DFT results

| compound | symmetry | case | theory | r.m.s. atomic displacement √⟨u²⟩ relative to the lattice sites [Å] | max. principal strain vs. ideal crystal of equal volume, any cell, ±2 % points [%] |
|---|---|---|---|---|---|
| NiAl | Pm-3m | randomly placed Sb atoms on Al sites, 2.8 per 100 lattice sites, or 6% of the Al sites | GGA-PBEsol | 0.05 | 0.2 |
| copper dialuminide (CuAl₂) | I4/mcm | random substitution of aluminum by gallium, 37% of Al sites, equivalent to 24.8 per 100 total lattice sites | GGA-PBEsol | 0.03 | 1.0 |
| wolfram (W) | Im3̄m | random substitution of tungsten by silver, defect-to-lattice-site ratio 12.0:100 | GGA-PBEsol | 0.06 | 0.2 |